Simulation summary

Q: What does BEEF-vdW give for a neutral Zr vacancy in ZrTi3Au4 [P4mm] (32-atom cell, from the pure elements) (remark: doubtful: it includes the strain energy of another functional's geometry)?
A: The formation energy is 2.34 eV.